First-principles data

carrollite (copper cobalt sulfide) | r2SCAN | phonon energy ħω below which 50% of the resistivity ρ(77 K) arises 15 meV
Na<sub>3</sub>AgO<sub>2</sub> in Ibam | r2SCAN | Na root mean square displacement (1D RMSD) at 0 K 0.063 angstrom | Ag root mean square displacement (1D RMSD) at 0 K 0.040 angstrom | O root mean square displacement (1D RMSD) at 0 K 0.062 angstrom